Calculations on In4 cluster adsorbed on clean TaC(100) (energetically best mounded or standing shape) with r2SCAN+rVV10 yield a shortest In-In bond length in the cluster of 2.94 angstrom, a shortest distance to a surface C atom of 2.34 angstrom, a Q_Bader of the cluster of 0.40 e, a ms of the cluster (Hirshfeld, net) of 0.0 μ_B and a cluster/support interaction energy with the isolated cluster kept at its adsorbed geometry (positive for attraction) of 5.44 eV.